DFT results

* La2Cu2Tl (space group #65): r2SCAN mean atomic volume 24.7 A^3/atom